clean (0001) surface of ruthenium, surface Ru atom (bonded to 9 Ru, and to B and Cl of the adsorbate; 0.1 Å above the adsorbate-free surface's top heavy atom; one of 3 alike) beside the adsorbed product of the step BCl3 → BCl2* + Cl*, adsorbate coverage of 0.99 per nm² by r2SCAN ΔSCF on r2SCAN+rVV10 geometries (remark: its lab check passed, but had no case like this; the product may have lower forms) → Ru 3d5/2 core-level binding energy (CLBE, Fermi-level reference, aligned to one measured peak) 279.77 eV, ΔBE(Ru 3d5/2) vs. the substrate peak -0.22 eV, Ru 3d5/2 initial-state shift vs. the substrate line -0.22 eV, screening component of the substrate-referenced ruthenium 3d5/2 binding-energy shift 0.00 eV